Simulation summary

At the DFT (PBEsol) level, an isolated 0.8 nm thick (110) slab of cobalt monoaluminide (CoAl) in Pm-3m (slab of 4 atomic layers, ordered N adlayer (8.9 atoms/nm²) on the top surface) (remark: this method missed its lab check on elements' work functions; the adsorbed layer is unstable against desorbing as molecules) shows a work function (mean of the top and bottom faces) of 5.19 eV. At the PBEsol + Boltzmann transport with a constant mean free path level, elemental thallium (Tl) in Im-3m (geometry optimized at the r²SCAN level) (remark: the same calculation in r2SCAN missed its lab check; the lattice has imaginary phonons at 295 K in one or more functionals) shows an apparent carrier density from the size of the mean Hall coefficient at 295 K of 14.1 ×10²² cm⁻³ and a Hall mobility at 295 K per nm of mean free path of 0.460 cm²/(V s). At the r2SCAN+rVV10 level, the reaction C4H10O3P* + H2O → BuPO3H2 + OH* at a full inhibitor layer of butylphosphonic acid (bound by BuPO3H2 → PC4H10O3* + ½ H2; 5.7 per nm²) on clean Ru(0001) (simulation cell cross-section 1.57 nm²) shows a H-O distance at the transition state (a bond that the reaction forms) of 1.07 Å, a O-H distance at the transition state (a bond that the reaction breaks) of 1.47 Å, a O-Ru distance at the transition state (a bond that the reaction breaks, shorter of two) of 2.31 Å, a O-Ru distance at the transition state (a bond that the reaction breaks, longer of two) of 2.37 Å, a lower bound on the transition state's imaginary frequency of 419 cm-1 and a zero-point correction to the transition-state energy (relative to the separated reactants) of 0.05 eV. At the r2SCAN+rVV10//rev-vdW-DF2 level, SiF3 on Co/Si-terminated CoSi(100) (remark: the same calculation in rev-vdW-DF2 missed its lab check; the slab's lower magnetic state isn't used) shows a formation energy (against HF(g), SiH4(g) and H2(g)) of -5.24 eV. At the transition-state theory on r2SCAN+rVV10 level, WCl5 adsorbed on a full inhibitor layer of bis(dimethylamino)dimethylsilane (bound by SiMe2(NMe2)2 → SiC4H12N* + C2H6N*; 1.1 per nm²), less one molecule per cell, on clean TiN (100) facet (surface cell area 1.78 nm², p = 10 Pa) (remark: not checked against measurements; its electronic state is in doubt; with estimated vibrations) shows a log10 of the equilibrium fractional coverage by the intact molecule, ignoring reactions (400 °C) of 0.0. At the DFT-LDA level, a bilayer of α-In2Se3 (fourfold side down) in AbBcA BcCaB stacking (stacking sequence read from the bottom up, capital letters denote anions) (remark: not checked against measurements; rough, as the gap is nearly or fully closed; a layer's own planes slip at some shifts, so it may keep its form only by symmetry) shows a valence band maximum relative to the vacuum above of -6.484 eV and a conduction band minimum relative to the vacuum above of -6.563 eV. According to RPBE//rev-vdW-DF2, the reaction NbF5* + SiI3* → NbF4* + SiFI3* on Si-terminated NbSi2(10-12) (remark: further bonds break past the saddle) has an activation barrier from the separately adsorbed reactants of 0.83 eV. According to r2SCAN+rVV10//rev-vdW-DF2, the reaction NH3* → NH2* + H* on Ir(111) precovered with 1.2 (EtCp) per nm² (1.61 nm² cell) (remark: the same calculation in rev-vdW-DF2 missed its lab check on clean surfaces' barriers; the clean surface's cell may differ in width) has an energy of the transition state less that on the clean surface, both relative to the gas of 0.16 eV. According to r2SCAN meta-GGA, interstitial O in amorphous In-Ga oxide (In:Ga = 1:2) (at a site where it rests at charge 0 as a peroxide ion, with O bonded to Ga at 1.97 Å, Ga at 1.99 Å, and O bonded to Ga at 2.13 Å, In at 2.23 Å) (remark: a learned potential made the glass; not checked against measurements, and a related check on crystals missed; a single hole may be bound too weakly; one site in one model) has a transition level below conduction band (0/-1) of 0.60 eV, a transition level below conduction band (-1/-2) of 1.15 eV, a transition level above valence band (0/-1) of 1.27 eV and a transition level above valence band (-1/-2) of 0.73 eV. According to ωB97X-D3(BJ), the transition state of the gas-phase oxidative addition Ru(C2H5)Cp(CO) + CH4 → RuH(C2H5)(CH3)Cp(CO) (step 2 of 2 on the singlet surface) has a magnitude of the imaginary frequency of 696 cm-1 and a total Hirshfeld charge on the first reactant's atoms of 0.08 e. At the B2GP-PLYP-D3(BJ)//ωB97X-D3(BJ) level, the reaction Hf(SiCl3)Cl3(g) → HfCl3(g) + SiCl3(g) (remark: not checked against measurements) shows a bond dissociation energy at 0 K of 2.88 eV. According to rev-vdW-DF2, SiH3N(CH3)2 on the Mo/Si-terminated (110) surface of tetragonal MoSi2 (remark: this method missed its lab check; some starts fell apart, so it may be short-lived) has an adsorption energy (negative if bound) of -1.80 eV and a formation energy (against CH4(g), NH3(g), SiH4(g) and H2(g)) of -0.18 eV. According to optB88-vdW//rev-vdW-DF2, the reaction TiCpCl* → TiCl* + (Cp)* on Si-terminated C49-TiSi2(021) (axes a < c < b) (remark: this method puts whole depositions too far uphill; the surface itself rearranges) has a reaction energy (each species adsorbed separately) of 1.06 eV. According to RPBE//rev-vdW-DF2, the ring species cyclo[CCCH2CHCHCHCHCH] adsorbed on Si-terminated IrSi(011), axes ordered b < a < c (remark: the same calculation in rev-vdW-DF2 missed its lab check) has a formation energy (against CH4(g) and H2(g)) of 11.29 eV. At the r2SCAN on HSE06 geometries level, a N antisite on the O site (N_O) in disilicon dinitride oxide (Si2N2O) in Cmc21 (net charge +1, S = 1 spin state, roughly Cs-symmetric) (remark: such values missed their lab check; HSE06, which gave the structure, may spread the hole too far; not corrected for spin contamination) shows a zero-field splitting D (spin-spin part only) of 33522 MHz and a size of the zero-field splitting E (spin-spin part only) of 423 MHz. According to rev-vdW-DF2, the elementary step CH2NH* + * → CHNH* + H* on Mo5Si3(110) with Si termination (remark: this method missed its lab check) has an activation barrier from the adsorbed reactant of 1.15 eV and an energy of the transition state relative to the gas-phase reactant of -1.11 eV. At the LAK level, Heusler Rh2CuSn in Fm-3m (geometry optimized at the r²SCAN level) shows a mean Fermi velocity of 7.21 ×10⁵ m/s. At the r2SCAN+rVV10 level, HCl adsorbed on bare W(110) (coverage 0.88 per nm², intact) (remark: this method missed its lab check; at best metastable, as a reacted form is lower in r2SCAN+rVV10) shows an adsorption energy (negative if bound) of -0.43 eV. According to transition-state theory on r2SCAN-D4//PBE0-D3(BJ), the gas-phase reaction PCl3 + HF → PFCl2 + HCl (remark: not checked against measurements; the barrier from the reactants' complex may be much higher) has a log10 of the rate per molecule in s⁻¹ under 100 Pa of the co-reactant (200 °C) of -10.0, a log10 of the rate per molecule in s⁻¹ under 100 Pa of the co-reactant (300 °C) of -7.6 and a log10 of the rate per molecule in s⁻¹ under 100 Pa of the co-reactant (400 °C) of -6.0. At the DFT-LDA level, a (111) superlattice of perovskite SrTiO3 and SrZrO3 (1 and 1 cation planes in turn, stress-free, space group P21/c, pseudocubic axes a ≤ b ≤ c, single domain at 0 K and fixed strain) (remark: the same calculation in r2SCAN+rVV10 missed its lab check; omits the quantum motion that keeps real SrTiO3 non-polar) shows a permittivity between fields of ±1 MV/cm (normal to the layers) of 56.8, a polarization induced by 1 MV/cm (normal to the layers) of 4.94 μC/cm² and an energy density stored at 1 MV/cm (normal to the layers) of 2.45 J/cm³. At the binary-encounter-Bethe (BEB) theory on Hartree-Fock orbitals with an ωB97M-V threshold level, gaseous Al(hfac) (name: (hexafluoroacetylacetonato)aluminium) (remark: not checked against measurements) shows a total electron-impact ionization cross section at 10 eV of 0.502 Å², a total electron-impact ionization cross section at 12 eV of 1.18 Å², a total electron-impact ionization cross section at 15 eV of 2.20 Å², a total electron-impact ionization cross section at 20 eV of 4.03 Å², a total electron-impact ionization cross section at 30 eV of 8.80 Å² and a total electron-impact ionization cross section at 50 eV of 14.2 Å². According to HISS, Ga on Ge's site next to a vacancy of Ge in diamond-cubic Ge in Fd-3m (net spin 1 μB at charge -2 and 0 μB at charge -3) has a mass-weighted displacement ΔQ between the charge states (-2/-3) of 2.99 amu^½ Å and a largest displacement of an atom between the charge states (-2/-3) of 0.24 Å. According to LAK on r2SCAN geometries, a Ga atom (bonded to 4 O; 3.80 Å from the defect) at an O vacancy (charge +2; the missing O was bonded to 4 Ga; nearest metals Ga at 2.1 Å, Ga at 2.2 Å, Ga at 2.3 Å, Ga at 2.4 Å and Ga at 3.3 Å) in amorphous Ga2O3 (remark: such values missed their lab check; a learned potential made the glass) has a quadrupole coupling C_Q of ⁷¹Ga of 23.8 MHz. At the r2SCAN meta-GGA level, the H2 interstitial in amorphous Ga-Zn oxide with a cation ratio of Ga:Zn = 1:2 (averaged over sites neighbouring voids) (remark: a learned potential made the glass; not checked against measurements) shows a lowest single-hop barrier (charge 0, from H2 to one H on metal and a hydroxyl) of 0.46 eV and a lowest single-hop barrier (charge 0, H2 moves to another place) of 0.86 eV.